Computed values

Pd3Cu, (0001)-oriented film, around 9 angstroms thick, outermost copper swapped out for zinc
functional: SOGGA
calculated band gap: 0.0 eV

NaSrBi, (10-10)-oriented film, slab thickness of about 7 Å, surface indexed in the ordered cell
functional: HSE06
calculated band gap: 0.6 eV

TaMo6 [I4/mmm], (100) slab, film 7.9 angstroms in thickness
functional: HSE06
calculated band gap: 0.0 eV

NaHS [R3m], (11-20) slab, film 11.1 angstroms in thickness
functional: HSE06
calculated band gap: 4.2 eV

VPdAu [I4mm], (110) slab, film 9.7 angstroms in thickness
functional: HSE06
calculated band gap: 0.0 eV

Cs2Rh2NiS4 [Fmmm]
functional: HSE06
remark: doubtful
calculated band gap: 0.9 eV

V4InGaC2 [P-6m2], (11-20) slab, film 7.4 angstroms in thickness
functional: HSE06
calculated band gap: 0.0 eV

ZrPtSSe3 [Cm], ultrathin sheet, 2L
functional: r2SCAN+rVV10
calculated band gap: 0.5 eV

BaZnP [C2/m], (100) surface, 11.4 Å film
functional: HSEsol+SOC
calculated band gap: 0.5 eV

Sr8N4O [F-43m], (001) surface, 10.8 Å film
functional: HISS+SOC
calculated band gap: 0.0 eV

CaIr2RhAl4 [R-3m], (10-10) slab, film 4.9 angstroms in thickness
functional: LDA
calculated band gap: 0.0 eV

LaCo4B4 [P42/n]
functional: PBEsol
calculated band gap: 0.0 eV

AgBO2 [C2/c], (001) surface, 5.7 Å film
functional: GW (G₀W₀@r2SCAN)
calculated band gap: 5.6 eV

SnNi2Se3 [P-3m1], (0001) slab, film 10.1 angstroms in thickness
functional: PBEsol+DMFT
calculated band gap: 0.0 eV

Ti2NbSn [Cmcm], (010) slab, film 9.6 angstroms in thickness
functional: LDA
calculated band gap: 0.0 eV

Y2CF2, (11-20)-oriented film, about 7 Å thick, orientation given in the ordered crystal's axes, with scandium in place of the outermost yttrium
functional: PBEsol
calculated band gap: 1.7 eV

TiPt, (110)-oriented film, around 8 angstroms thick, outermost platinum swapped out for palladium
functional: HISS
calculated band gap: 0.0 eV

Pb4SSeTe2 [P4mm]
functional: HSE06
calculated band gap: 0.7 eV

Hf2Ti2VSe10 [C2/m], ultrathin sheet, 2L
functional: HSEsol
calculated band gap: 0.0 eV

Ti3RuZn2 [P4/mmm]
functional: LDA
calculated band gap: 0.0 eV

TiCoAl4 [Amm2], (010) slab, film 3.9 angstroms in thickness
functional: HSE06
calculated band gap: 0.0 eV

WMoC [Pca21], (100) slab, film 6.0 angstroms in thickness
functional: PBEsol
calculated band gap: 0.0 eV

GeTe, (100) film, about 12 Å thick, with Cd for the outermost Ge
functional: PBEsol
calculated band gap: 0.0 eV

Ba2CaB2S6 [C2/m], (100) surface, 9.9 Å film
functional: PBEsol+D3
calculated band gap: 2.0 eV